Relaxed structures from a DFT study of a Ge vacancy near the interface of SiO2 on Si0.5Ge0.5(001) strained to Si

They can include metastable forms and reference structures, such as a clean host or a free molecule. Learned potentials proposed many of the starting structures, and made any amorphous part.

A periodic cell (Ge43H6O69Si89, charge +2), relaxed in r2SCAN:
207
Lattice="10.8886 0 0 0 10.8886 0 0.5626 0.159 30.5215" pbc="T T T"
O 2.854 8.195 0.139
O 8.396 2.639 0.254
Si 4.374 4.187 0.62
Si 3.962 9.346 0.588
Si 1.318 1.176 0.667
Si 7.285 1.525 0.728
Si 7.363 7.216 0.7
Si 9.45 3.758 0.849
Si 1.706 7.256 0.841
Si 8.936 8.985 0.763
Si 2.802 5.414 1.943
Ge 5.595 8.21 1.947
Ge 5.692 2.772 2.02
Si 8.29 5.464 1.988
Si 2.803 10.822 1.987
Si 8.289 10.798 2.119
Ge 0.145 2.605 2.151
Si 1.508 9.143 3.034
Ge 9.743 7.053 3.059
Ge 4.186 1.363 3.32
Ge 4.268 6.707 3.336
Si 1.506 4.082 3.393
Si 7.041 4.08 3.437
Ge 9.697 1.2 3.523
Si 6.867 9.533 3.467
Ge 10.97 5.524 4.674
Si 2.882 8.117 4.691
Si 8.311 8.135 4.72
Ge 0.222 10.529 4.689
Si 2.861 2.727 4.776
Si 8.357 2.694 4.827
Ge 5.601 5.351 4.83
Ge 5.514 10.889 4.837
Ge 1.529 1.222 6.076
Si 9.682 4.093 6.141
Ge 1.549 6.767 6.138
Ge 6.97 1.349 6.209
Si 4.192 4.031 6.207
Ge 7.001 6.772 6.173
Si 9.63 9.421 6.177
Si 4.147 9.477 6.151
Ge 0.165 2.677 7.533
Ge 5.591 2.727 7.638
Si 2.856 5.381 7.602
Si 8.32 5.365 7.596
Ge 0.152 8.121 7.602
Ge 5.577 8.165 7.583
Si 2.837 10.798 7.596
Si 8.319 10.816 7.588
Ge 4.175 1.315 8.972
Ge 9.637 1.334 8.992
Si 1.543 4.006 8.974
Si 6.986 4.061 9.021
Ge 9.658 6.73 8.997
Ge 4.194 6.777 9.007
Si 1.502 9.485 9.005
Si 6.959 9.502 8.989
Si 2.886 2.704 10.425
Si 8.306 2.717 10.45
Ge 11.046 5.323 10.417
Ge 5.604 5.394 10.447
Si 8.301 8.131 10.378
Si 2.848 8.169 10.437
Ge 5.561 10.846 10.418
Ge 11.023 10.827 10.441
Ge 1.557 1.325 11.828
Ge 6.909 1.369 11.844
Si 4.22 4.045 11.833
Ge 1.538 6.732 11.816
Ge 7.001 6.788 11.847
Si 4.168 9.537 11.825
Si 9.597 9.461 11.783
Si 9.662 4.034 11.853
Ge 10.961 8.088 13.195
Ge 5.58 8.216 13.206
Si 8.219 10.775 13.165
Ge 11.067 2.696 13.263
Si 2.917 5.383 13.251
Si 8.345 5.389 13.279
Si 2.868 10.86 13.315
Ge 5.56 2.767 13.362
Ge 9.593 1.225 14.492
Si 1.463 9.417 14.546
Si 1.591 4.051 14.64
Ge 4.26 6.825 14.629
Si 7.014 4.13 14.733
Ge 9.638 6.761 14.75
Si 6.913 9.517 14.669
Ge 4.168 1.371 14.812
Si 10.93 10.698 15.86
Si 8.371 2.639 15.966
Si 2.804 8.151 15.985
Ge 11.134 5.368 16.088
Ge 5.82 5.697 16.134
Si 8.258 8.209 16.093
Si 3.022 2.977 16.224
Ge 5.617 10.869 16.186
O 1.064 0.881 16.555
Si 10.073 3.599 17.24
Si 7.316 1.153 17.438
Si 4.237 4.58 17.373
Si 1.826 6.563 17.414
Si 3.985 9.584 17.379
Si 9.439 9.729 17.378
Si 0.795 1.984 17.72
O 2.292 2.634 17.699
Ge 6.952 7.16 17.805
O 3.067 5.612 17.909
O 8.413 10.91 17.905
H 3.056 10.546 18.035
O 5.026 3.95 18.641
H 9.636 4.004 18.586
O 6.816 1.995 18.737
O 1.105 7.183 18.729
O 10.001 8.935 18.692
Si 5.355 8.552 18.932
O 11.207 1.193 19.04
Si 6.33 3.388 19.415
O 7.556 4.46 19.433
O 9.598 6.402 19.5
Si 10.64 7.657 19.475
Si 8.024 6.003 19.707
O 5.963 9.851 19.748
O 4.788 7.521 20.076
Si 10.939 1.245 20.638
O 5.858 3.107 20.913
O 9.35 1.197 21.003
O 11.045 8.15 20.955
O 0.699 2.617 21.152
O 0.721 10.785 21.25
O 4.662 0.792 21.286
O 7.751 6.291 21.29
Si 5.668 10.421 21.252
O 3.27 2.979 21.546
Si 4.588 7.678 21.69
Si 4.722 2.338 21.769
O 1.6 4.986 21.904
Si 10.95 9.458 21.91
O 7.062 10.923 21.871
O 3.06 7.281 22.025
Si 8.618 0.292 22.148
Si 1.788 3.366 22.077
O 4.965 9.21 22.076
O 9.375 9.748 22.18
O 5.544 6.692 22.53
Si 7.025 6.091 22.739
Si 2.335 6.085 22.839
O 6.955 4.536 23.195
O 5.215 2.493 23.304
O 0.814 9.179 23.301
O 8.779 1.037 23.569
O 1.494 2.851 23.58
O 3.463 5.24 23.64
O 7.745 6.911 23.936
O 1.346 6.704 23.951
Si 6.177 3.481 24.158
H 1.904 3.285 24.334
Si 0.682 8.079 24.473
O 10.036 7.777 24.787
Si 8.144 1.256 25.033
O 7.198 2.568 25.015
O 5.277 4.318 25.218
Si 3.902 5.158 25.181
Si 8.626 7.205 25.26
O 7.289 10.806 25.422
O 4.104 6.633 25.799
O 1.378 8.632 25.807
O 2.674 4.374 25.91
O 9.364 1.534 26.07
O 8.831 5.827 26.114
O 7.965 8.343 26.219
O 5.459 8.893 26.215
Si 6.927 9.571 26.409
H 2.774 10.658 26.435
O 0.743 2.846 26.879
Si 4.571 7.714 26.905
Si 2.14 9.449 26.968
Si 2.032 3.746 27.25
Si 10.151 2.279 27.264
Si 9.017 5.229 27.606
O 3.275 8.432 27.567
O 9.331 3.631 27.668
O 3.134 2.745 27.877
O 6.964 10.216 27.907
O 5.357 4.194 27.956
O 5.425 6.89 28.026
O 1.079 9.895 28.124
O 5.374 1.491 28.273
O 1.734 4.983 28.278
O 10.33 1.128 28.429
O 7.63 5.444 28.403
O 10.21 6.087 28.35
Si 4.593 2.882 28.533
Si 6.041 5.515 28.612
Si 6.179 0.259 28.957
Si 10.997 10.7 29.125
Si 0.614 5.659 29.239
H 7.63 7.293 29.781
O 9.937 9.605 29.77
O 5.144 10.203 29.779
O 7.275 0.922 29.943
H 2.44 2.154 30.115
O 4.408 3.177 30.126
O 10.98 4.469 30.195
O 5.736 5.449 30.223
O 1.246 6.877 30.162
O 0.879 0.255 30.477

A periodic cell (Ge43H6O69Si89, charge +2), relaxed in r2SCAN:
207
Lattice="10.8886 0 0 0 10.8886 0 0.5626 0.159 30.5215" pbc="T T T"
O 3.102 8.11 0.025
O 8.399 2.864 0.383
Si 1.838 7.146 0.447
Si 1.411 1.088 0.616
Si 4.418 4.197 0.585
Si 4.149 9.253 0.594
Si 7.345 1.649 0.755
Si 9.153 9.118 0.798
Si 9.546 3.865 1.02
Si 7.854 7.158 1.199
Ge 0.384 8.537 1.732
Si 2.796 5.421 1.836
Ge 5.756 2.88 2.041
Ge 5.76 8.092 1.951
Si 2.919 10.79 1.969
Ge 0.238 2.518 2.086
Si 8.288 10.872 2.117
Si 8.786 5.483 2.656
Ge 4.225 1.437 3.322
Si 1.499 4.081 3.315
Ge 4.22 6.735 3.293
Si 6.873 9.573 3.446
Ge 9.665 1.278 3.539
Si 1.544 9.564 3.482
Si 7.071 4.144 3.586
Ge 10.687 5.401 4.481
Si 2.866 8.105 4.743
Si 2.846 2.789 4.781
Si 8.29 2.669 4.909
Ge 5.528 5.414 4.862
Si 8.226 8.277 4.864
Ge 0.139 10.807 4.937
Ge 5.476 10.887 4.859
Ge 1.329 6.771 6.015
Ge 1.528 1.394 6.214
Si 4.138 4.084 6.237
Si 9.607 4.074 6.202
Ge 6.941 6.831 6.212
Si 4.109 9.491 6.203
Ge 6.897 1.335 6.266
Si 9.584 9.502 6.279
Si 2.709 5.422 7.54
Ge 11.009 2.765 7.633
Si 8.259 5.401 7.614
Ge 10.981 8.143 7.619
Si 2.804 10.854 7.626
Ge 5.53 2.766 7.659
Ge 5.517 8.223 7.651
Si 8.231 10.857 7.677
Ge 4.144 1.345 9.017
Ge 9.59 1.368 9.042
Si 1.496 4.078 9.037
Si 6.933 4.09 9.046
Ge 4.091 6.79 8.991
Ge 9.602 6.753 9.027
Si 1.467 9.51 9.014
Si 6.91 9.524 9.069
Si 2.838 2.74 10.444
Ge 5.515 5.414 10.434
Si 8.255 8.145 10.413
Si 2.799 8.203 10.443
Si 8.254 2.757 10.475
Ge 10.99 5.375 10.458
Ge 10.975 10.839 10.453
Ge 5.508 10.887 10.465
Ge 1.511 1.343 11.839
Ge 1.498 6.77 11.844
Si 9.556 9.475 11.809
Ge 6.876 1.398 11.877
Si 4.174 4.062 11.86
Si 9.617 4.06 11.883
Ge 6.933 6.796 11.854
Si 4.123 9.554 11.851
Ge 10.918 8.113 13.214
Ge 5.534 8.232 13.212
Si 8.178 10.795 13.178
Ge 11.02 2.713 13.27
Si 2.871 5.407 13.261
Si 8.281 5.406 13.284
Si 2.817 10.88 13.322
Ge 5.515 2.79 13.379
Ge 9.557 1.234 14.508
Si 1.551 4.063 14.648
Ge 4.226 6.836 14.64
Si 1.422 9.431 14.561
Si 6.872 9.529 14.675
Ge 4.13 1.381 14.821
Si 6.976 4.139 14.753
Ge 9.591 6.77 14.755
Si 10.894 10.71 15.869
Si 8.334 2.649 15.976
Si 2.767 8.162 15.984
Ge 11.085 5.375 16.088
Ge 5.78 5.704 16.141
Si 8.222 8.225 16.089
Si 2.985 2.987 16.223
Ge 5.574 10.874 16.187
O 1.038 0.895 16.547
Si 10.041 3.601 17.252
Si 7.273 1.157 17.436
Si 4.197 4.587 17.377
Si 1.788 6.57 17.403
Si 3.943 9.591 17.383
Si 9.401 9.74 17.384
Si 0.766 1.989 17.718
O 2.261 2.643 17.704
Ge 6.917 7.168 17.795
O 3.024 5.619 17.906
O 8.372 10.917 17.91
H 3.021 10.553 18.049
H 9.614 4.004 18.601
O 6.766 1.994 18.735
O 4.977 3.955 18.652
O 1.069 7.195 18.716
O 9.956 8.942 18.7
Si 5.318 8.547 18.919
O 11.183 1.175 19.028
Si 6.288 3.39 19.409
O 7.515 4.46 19.413
O 9.564 6.398 19.478
Si 10.602 7.655 19.464
Si 7.988 6.003 19.682
O 5.935 9.837 19.742
O 4.746 7.513 20.06
Si 10.919 1.22 20.625
O 5.834 3.107 20.913
O 11.013 8.129 20.949
O 9.331 1.171 20.991
O 0.682 2.591 21.14
Si 5.647 10.398 21.248
O 0.704 10.762 21.239
O 4.652 0.775 21.291
O 7.722 6.287 21.267
O 3.256 2.945 21.563
Si 4.556 7.659 21.673
Si 4.714 2.32 21.773
O 1.599 4.958 21.875
Si 10.933 9.437 21.904
O 7.046 10.889 21.864
O 3.029 7.265 22.021
Si 8.599 0.268 22.136
Si 1.768 3.34 22.065
O 4.942 9.186 22.071
O 9.362 9.729 22.187
O 5.505 6.657 22.501
Si 6.997 6.087 22.713
Si 2.313 6.056 22.822
O 6.955 4.537 23.196
O 5.226 2.475 23.303
O 0.806 9.152 23.29
O 8.747 1.024 23.553
O 1.452 2.845 23.571
O 3.437 5.229 23.647
O 1.293 6.654 23.914
O 7.704 6.946 23.892
Si 6.181 3.473 24.153
H 1.867 3.285 24.317
Si 0.663 8.038 24.446
O 10.014 7.763 24.77
Si 8.121 1.231 25.018
O 7.205 2.565 25.018
O 5.27 4.302 25.209
Si 3.899 5.146 25.181
Si 8.593 7.199 25.217
O 7.256 10.794 25.42
O 4.123 6.619 25.801
O 1.394 8.55 25.777
O 2.68 4.362 25.93
O 8.762 5.786 26.021
O 9.35 1.452 26.056
O 7.962 8.327 26.207
O 5.467 8.906 26.262
Si 6.944 9.567 26.431
H 2.768 10.602 26.381
O 0.813 2.648 26.724
Si 4.59 7.699 26.911
Si 2.138 9.396 26.925
Si 10.195 2.221 27.186
Si 2.073 3.551 27.183
Si 9.048 5.197 27.499
O 9.418 3.608 27.566
O 3.279 8.406 27.561
O 3.256 2.624 27.777
O 5.429 4.188 27.935
O 7.054 10.214 27.931
O 5.469 6.878 28.016
O 1.045 9.854 28.049
O 10.312 6.034 28.123
O 5.495 1.489 28.267
O 1.641 4.584 28.347
O 10.379 1.152 28.424
O 7.712 5.451 28.384
Si 4.678 2.861 28.494
Si 6.116 5.511 28.593
Si 6.328 0.302 28.986
Si 0.632 5.583 29.099
Si 11.005 10.682 29.064
O 1.54 6.809 29.67
O 9.878 9.686 29.723
O 7.419 1.054 29.922
O 5.321 10.283 29.888
H 2.533 2.078 30.072
O 4.46 3.178 30.086
O 5.806 5.449 30.201
O 0.985 0.163 30.401
O 10.835 4.836 30.35
H 8.348 6.619 30.411

A periodic cell (Ge43H6O69Si89, charge +2), relaxed in r2SCAN:
207
Lattice="10.8886 0 0 0 10.8886 0 0.5626 0.159 30.5215" pbc="T T T"
O 8.36 2.642 0.201
Si 3.787 9.18 0.494
Si 1.28 1.224 0.645
Si 4.397 4.145 0.612
Si 7.274 1.506 0.721
Si 1.929 7.345 0.669
Si 7.265 7.254 0.69
Si 9.397 3.781 0.819
Si 8.939 8.925 0.856
Si 2.83 5.436 1.844
Si 8.198 5.477 1.945
O 1.194 8.21 1.902
Ge 5.485 8.22 1.94
Si 2.832 10.866 1.879
Ge 5.704 2.759 2.014
Ge 0.087 2.629 2.132
Si 8.263 10.796 2.114
Ge 9.595 7.1 3.029
Si 1.614 9.303 3.126
Ge 4.166 1.387 3.292
Si 1.47 4.146 3.308
Ge 4.22 6.696 3.34
Si 7.002 4.098 3.441
Si 6.778 9.572 3.436
Ge 9.643 1.224 3.514
Ge 10.926 5.585 4.606
Si 2.802 2.765 4.716
Si 2.885 8.125 4.735
Si 8.208 8.17 4.713
Ge 0.154 10.564 4.696
Ge 5.465 0.036 4.84
Si 8.324 2.724 4.825
Ge 5.557 5.358 4.837
Ge 1.491 1.251 6.047
Si 9.66 4.138 6.107
Ge 1.489 6.789 6.124
Ge 6.931 1.38 6.202
Si 4.135 4.036 6.186
Ge 6.945 6.788 6.179
Si 9.561 9.438 6.164
Si 4.13 9.506 6.175
Ge 11.014 2.706 7.509
Ge 5.54 2.746 7.631
Si 2.804 5.395 7.583
Si 8.289 5.384 7.582
Ge 10.986 8.145 7.591
Ge 5.541 8.185 7.6
Si 2.791 10.833 7.586
Si 8.268 10.835 7.585
Ge 4.136 1.333 8.972
Ge 9.598 1.357 8.973
Si 1.501 4.02 8.963
Si 6.947 4.081 9.005
Ge 9.616 6.749 8.992
Ge 4.143 6.788 8.997
Si 1.456 9.509 8.989
Si 6.923 9.521 8.998
Si 2.844 2.722 10.421
Si 8.264 2.734 10.438
Ge 11.005 5.339 10.409
Ge 5.561 5.409 10.436
Si 8.264 8.147 10.38
Si 2.802 8.187 10.424
Ge 10.979 10.848 10.43
Ge 5.519 10.863 10.419
Ge 1.517 1.338 11.822
Ge 6.873 1.383 11.84
Si 9.621 4.047 11.844
Si 4.184 4.058 11.828
Ge 1.499 6.746 11.808
Ge 6.958 6.8 11.841
Si 4.126 9.549 11.819
Si 9.562 9.477 11.781
Si 2.88 5.397 13.246
Ge 10.925 8.101 13.191
Ge 5.539 8.228 13.201
Si 8.181 10.788 13.164
Ge 11.025 2.708 13.258
Si 8.303 5.399 13.274
Si 2.827 10.871 13.311
Ge 5.521 2.777 13.36
Ge 9.556 1.236 14.493
Si 1.427 9.426 14.546
Si 1.554 4.061 14.633
Ge 4.224 6.836 14.627
Si 6.977 4.138 14.731
Ge 9.601 6.769 14.743
Si 6.875 9.526 14.666
Ge 4.13 1.377 14.81
Si 10.893 10.705 15.86
Si 8.332 2.647 15.969
Si 2.77 8.16 15.986
Ge 11.098 5.375 16.083
Ge 5.784 5.703 16.132
Si 8.223 8.216 16.089
Si 2.984 2.984 16.22
Ge 5.578 10.872 16.187
O 1.028 0.884 16.56
Si 10.039 3.605 17.238
Si 7.277 1.157 17.438
Si 4.201 4.585 17.37
Si 1.792 6.569 17.409
Si 3.954 9.583 17.391
Si 9.403 9.733 17.378
Si 0.758 1.989 17.723
O 2.254 2.642 17.697
Ge 6.924 7.16 17.802
O 3.033 5.619 17.906
O 8.377 10.915 17.903
H 3.027 10.545 18.05
O 4.99 3.951 18.637
H 9.612 4.016 18.585
O 6.775 1.992 18.741
O 1.071 7.188 18.724
O 9.965 8.939 18.692
Si 5.336 8.548 18.938
O 11.169 1.2 19.044
Si 6.294 3.39 19.412
O 7.525 4.457 19.417
O 9.567 6.406 19.501
Si 10.609 7.662 19.474
Si 7.995 5.997 19.704
O 5.947 9.848 19.75
O 4.79 7.512 20.089
Si 10.914 1.245 20.646
O 5.826 3.123 20.914
O 9.329 1.196 21.027
O 11.022 8.152 20.953
O 0.678 2.619 21.152
O 4.649 0.794 21.276
O 7.725 6.261 21.291
Si 5.652 10.42 21.254
O 0.701 10.784 21.251
O 3.246 2.97 21.562
Si 4.585 7.675 21.703
Si 4.701 2.336 21.772
O 1.581 4.985 21.909
Si 10.934 9.455 21.916
O 7.045 10.914 21.879
O 3.056 7.271 22.03
Si 1.762 3.364 22.084
O 4.944 9.213 22.079
Si 8.6 0.284 22.168
O 9.361 9.742 22.194
O 5.545 6.705 22.558
Si 2.325 6.078 22.842
Si 7.018 6.075 22.751
O 6.929 4.525 23.221
O 5.204 2.474 23.305
O 0.808 9.174 23.302
O 8.751 1.014 23.596
O 1.457 2.851 23.585
O 3.452 5.224 23.637
O 7.78 6.886 23.929
O 1.345 6.703 23.958
Si 6.155 3.458 24.175
H 1.862 3.283 24.343
Si 0.693 8.082 24.484
O 10.05 7.79 24.825
O 7.169 2.54 25.036
Si 8.12 1.23 25.062
O 5.241 4.283 25.234
Si 3.871 5.129 25.183
Si 8.643 7.18 25.264
O 7.273 10.774 25.458
O 4.076 6.601 25.808
O 1.417 8.639 25.805
O 2.632 4.347 25.897
O 9.342 1.518 26.095
O 8.862 5.796 26.104
O 7.95 8.297 26.223
O 5.445 8.851 26.254
Si 6.919 9.527 26.436
H 2.818 10.621 26.539
O 0.766 2.76 26.913
Si 4.564 7.657 26.928
Si 2.151 9.407 27.016
Si 10.156 2.231 27.291
Si 2.044 3.691 27.252
Si 9.075 5.219 27.603
O 3.266 8.359 27.62
O 9.383 3.618 27.69
O 3.189 2.718 27.836
O 6.976 10.153 27.94
O 5.469 4.096 27.967
O 5.424 6.803 28.021
O 1.07 9.832 28.163
O 5.35 1.396 28.295
O 1.762 4.909 28.301
O 10.284 6.093 28.302
O 10.304 1.059 28.445
O 7.693 5.449 28.411
Si 4.631 2.823 28.531
Si 6.099 5.451 28.608
Si 6.131 0.152 28.985
Si 0.678 5.689 29.224
Si 10.983 10.641 29.164
O 5.065 10.041 29.708
H 7.533 7.362 29.767
O 9.966 9.54 29.854
O 7.179 0.829 30.018
H 2.358 2.22 30.081
O 4.412 3.141 30.115
O 1.393 6.933 30.054
O 10.97 4.585 30.246
O 5.784 5.392 30.215
O 0.883 0.251 30.485

A periodic cell (Ge43H6O69Si89, charge +1, net moment 1 μB), relaxed in r2SCAN:
207
Lattice="10.8886 0 0 0 10.8886 0 0.5626 0.159 30.5215" pbc="T T T"
O 2.826 8.2 0.151
O 8.378 2.636 0.254
Si 4.355 4.191 0.642
Si 3.935 9.351 0.604
Si 1.297 1.198 0.691
Si 7.269 1.523 0.741
Si 7.332 7.233 0.709
Si 8.947 8.959 0.811
Si 9.422 3.762 0.86
Si 1.673 7.268 0.863
Ge 5.679 2.774 2.033
Si 2.779 5.421 1.955
Si 8.251 5.467 1.977
Ge 5.568 8.221 1.959
Si 2.787 10.839 1.991
Si 8.27 10.797 2.128
Ge 0.112 2.618 2.165
Ge 9.709 7.049 3.049
Si 1.496 9.173 3.054
Ge 4.166 1.374 3.334
Si 1.485 4.091 3.406
Si 7.022 4.088 3.45
Ge 4.246 6.713 3.351
Ge 9.668 1.203 3.536
Si 6.841 9.546 3.48
Ge 10.957 5.544 4.672
Si 2.871 8.138 4.696
Si 8.288 8.145 4.713
Ge 0.195 10.544 4.697
Si 2.84 2.737 4.78
Si 8.341 2.706 4.833
Ge 5.58 5.354 4.837
Ge 5.494 10.904 4.848
Ge 1.51 1.232 6.085
Si 9.666 4.107 6.146
Ge 1.534 6.787 6.142
Ge 6.954 1.365 6.219
Si 4.171 4.037 6.218
Ge 6.984 6.78 6.178
Si 9.607 9.426 6.182
Si 4.135 9.488 6.169
Ge 0.148 2.691 7.531
Ge 5.572 2.737 7.642
Si 2.835 5.393 7.598
Si 8.302 5.373 7.593
Ge 11.021 8.134 7.602
Ge 5.566 8.176 7.583
Si 2.818 10.811 7.595
Si 8.298 10.825 7.586
Ge 4.159 1.322 8.98
Ge 9.619 1.342 8.993
Si 1.526 4.016 8.979
Si 6.97 4.071 9.027
Ge 9.641 6.737 9
Ge 4.177 6.785 9.009
Si 1.484 9.496 9.01
Si 6.945 9.511 8.997
Si 2.868 2.714 10.419
Si 8.29 2.726 10.443
Ge 11.025 5.332 10.413
Ge 5.583 5.401 10.442
Si 8.286 8.139 10.373
Si 2.833 8.18 10.428
Ge 11.004 10.835 10.436
Ge 5.543 10.853 10.414
Ge 1.54 1.333 11.828
Ge 6.895 1.374 11.844
Si 4.203 4.05 11.835
Ge 1.523 6.742 11.813
Ge 6.984 6.795 11.845
Si 4.153 9.543 11.827
Si 9.58 9.467 11.784
Si 9.645 4.04 11.854
Si 2.898 5.391 13.242
Ge 10.946 8.096 13.187
Ge 5.564 8.223 13.195
Si 8.202 10.78 13.16
Ge 11.05 2.704 13.253
Si 8.324 5.395 13.269
Si 2.85 10.866 13.305
Ge 5.543 2.772 13.353
Ge 9.581 1.228 14.489
Si 1.445 9.423 14.544
Si 1.574 4.058 14.636
Ge 4.246 6.831 14.623
Si 6.998 4.133 14.727
Ge 9.62 6.766 14.742
Si 6.894 9.52 14.665
Ge 4.152 1.375 14.809
Si 10.913 10.701 15.854
Si 8.352 2.642 15.955
Si 2.788 8.155 15.976
Ge 11.114 5.374 16.077
Ge 5.801 5.697 16.125
Si 8.24 8.212 16.082
Si 3.003 2.981 16.211
Ge 5.599 10.872 16.178
O 1.047 0.872 16.57
Si 10.056 3.602 17.229
Si 7.297 1.156 17.427
Si 4.217 4.583 17.361
Si 1.808 6.565 17.401
Si 3.968 9.586 17.376
Si 9.417 9.731 17.366
Si 0.778 1.992 17.715
O 2.274 2.64 17.694
Ge 6.931 7.164 17.797
O 3.049 5.616 17.904
O 8.396 10.915 17.903
H 3.043 10.546 18.04
O 5.003 3.953 18.637
H 9.618 4.008 18.576
O 6.798 1.997 18.732
O 1.087 7.183 18.722
O 9.98 8.939 18.686
Si 5.338 8.552 18.924
O 11.196 1.215 19.051
Si 6.308 3.39 19.404
O 7.534 4.462 19.436
O 9.579 6.405 19.502
Si 10.621 7.659 19.462
Si 8.001 6.008 19.698
O 5.949 9.847 19.754
O 4.771 7.524 20.079
Si 10.919 1.25 20.643
O 5.835 3.107 20.905
O 11.027 8.151 20.946
O 9.329 1.199 21.009
O 0.673 2.617 21.182
O 4.641 0.79 21.286
O 7.734 6.289 21.289
Si 5.649 10.42 21.251
O 0.697 10.787 21.253
O 3.25 2.977 21.554
Si 4.574 7.679 21.689
Si 4.704 2.338 21.765
O 1.582 4.985 21.922
Si 10.925 9.454 21.904
O 7.039 10.928 21.879
O 3.047 7.279 22.033
Si 8.597 0.29 22.149
Si 1.771 3.365 22.094
O 4.946 9.211 22.081
O 9.349 9.743 22.172
O 5.53 6.696 22.534
Si 7.01 6.091 22.737
Si 2.322 6.086 22.85
O 6.936 4.537 23.198
O 5.202 2.49 23.3
O 0.783 9.175 23.299
O 8.766 1.025 23.576
O 1.488 2.853 23.6
O 3.448 5.239 23.651
O 7.733 6.906 23.939
O 1.336 6.709 23.962
Si 6.16 3.477 24.158
H 1.898 3.291 24.352
Si 0.663 8.082 24.478
O 10.02 7.77 24.8
Si 8.129 1.249 25.038
O 7.184 2.563 25.011
O 5.257 4.305 25.223
Si 3.885 5.149 25.194
Si 8.606 7.199 25.268
O 7.27 10.802 25.427
O 4.091 6.624 25.809
O 1.36 8.648 25.806
O 2.655 4.366 25.92
O 9.347 1.53 26.076
O 8.807 5.823 26.122
O 7.944 8.341 26.221
O 5.438 8.889 26.222
Si 6.906 9.57 26.419
H 2.762 10.657 26.457
O 0.725 2.837 26.897
Si 4.553 7.709 26.916
Si 2.12 9.448 26.982
Si 10.132 2.268 27.28
Si 2.013 3.742 27.266
Si 8.999 5.224 27.617
O 3.251 8.422 27.57
O 9.31 3.624 27.671
O 3.12 2.744 27.888
O 6.942 10.219 27.912
O 5.339 4.194 27.964
O 5.411 6.888 28.032
O 1.058 9.89 28.134
O 5.354 1.49 28.282
O 1.714 4.983 28.284
O 10.196 6.082 28.349
O 10.304 1.11 28.436
O 7.613 5.438 28.414
Si 4.578 2.882 28.55
Si 6.024 5.513 28.628
Si 6.157 0.256 28.973
Si 10.981 10.691 29.15
Si 0.595 5.659 29.253
H 7.586 7.327 29.789
O 9.941 9.591 29.807
O 5.121 10.196 29.782
O 7.253 0.922 29.951
H 2.417 2.184 30.144
O 4.396 3.181 30.138
O 10.955 4.464 30.195
O 5.715 5.451 30.233
O 1.226 6.877 30.167
O 0.876 0.272 30.479
